Hf3Ni7 in P-1 by r2SCAN meta-GGA => plasma frequency 2.22 eV, rms Fermi velocity 2.05 ×10⁵ m/s, resistivity times mean free path 21.9 ×10⁻¹⁶ Ω m², lowest plasma frequency 2.02 eV, highest plasma frequency 2.48 eV, resistivity times mean free path along best axis 17.3 ×10⁻¹⁶ Ω m²
C8H10O4 in P-1 by r2SCAN+rVV10 shifted to the HSE06 gap => calculated onset above band gap 0.06 eV, onset of direct absorption at 10 per μm 3.37 eV, direct absorption at 589 nm 0.00 per μm, efficiency of an ideal solar cell 0.5 μm thick by direct absorption 1.9 %
Mg6Pd5Zn in Immm by r2SCAN meta-GGA => elastic constant (C11) 166 GPa, elastic constant (C12) 85.2 GPa, elastic constant (C13) 34.6 GPa, elastic constant (C22) 112 GPa, elastic constant (C23) 86.0 GPa, elastic constant (C33) 163 GPa
BiP2O7 in P2_1 by r2SCAN meta-GGA => states at Fermi level with spin-orbit coupling 0.27 per eV per atom
Ta2Nb5W5 in C2/m by r2SCAN meta-GGA => unscreened plasma energy of free electrons 6.34 eV, least unscreened plasma energy over polarisations 5.71 eV, lowest plasmon 14.47 eV, plasmonic quality −ε1/ε2 at 633 nm 0.08, sunlight absorbed by an opaque piece 34 %, daylight through a 10 nm film 20 %
Ni4Cu3 in I4/mmm by r2SCAN meta-GGA => nearest neighbours (Ni–Ni) 2.42 Å, nearest neighbours (Cu–Cu) 2.49 Å
Na3PdH5 in P4/mbm by r2SCAN shifted to the HSE06 gap => refractive index at 589 nm (across c) 1.99, refractive index at 589 nm (along c) 2.02
RbTl2PuCl6 in P2_1/c by r2SCAN+U => energy of formation -1.9 eV per atom
Li3Mn2Br8 in C2/m by r2SCAN+U+rVV10 => energy of formation -1.3 eV per atom
FePt2Zn in I4/mmm by r2SCAN meta-GGA => permittivity at 633 nm (ε1) 3.4, permittivity at 633 nm (ε2) 25
Y5ZrAg4 in P4/mmm by r2SCAN meta-GGA => resistivity times mean free path along worst axis 35.1 ×10⁻¹⁶ Ω m²
Zr4AgC3 in P63/mmc by r2SCAN meta-GGA => states at the Fermi level 0.41 per eV per atom
Mg3Ti2TaN6 in C2/m by r2SCAN meta-GGA (remark: metallic, and in good metals electrons carry most of the heat) => bulk over shear modulus 1.31, longitudinal sound speed 8.62 km/s, transverse sound speed 5.30 km/s, mean sound speed 5.85 km/s, Debye temperature 808 K, minimum lattice thermal conductivity 2.3 W/(m K)
KBiZnSe3 in P2_1/m by r2SCAN+rVV10 => volume 29 Å³ per atom
La8Co3Pd2 in C2/m by r2SCAN meta-GGA => resistivity times mean free path along worst axis 36.9 ×10⁻¹⁶ Ω m²
K6InTe4Cl in P6_3mc by r2SCAN+rVV10 => energy of formation -1.3 eV per atom